Calculated properties

* reaction Ru(CH3)Cp(CO)2(g) + 6 NH3(g) → Ru(s) + 6 HCN(g) + 2 CO(g) + 10 H2(g): RPBE//rev-vdW-DF2 (remark: this method missed its lab check, putting depositions too far uphill) electronic energy change of the reaction, ΔE 13.40 eV, free energy change of the reaction at 200 °C, 1 bar of each gas 3.99 eV, free energy change of the reaction at 300 °C, 1 bar of each gas 2.52 eV, free energy change of the reaction at 400 °C, 1 bar of each gas 1.04 eV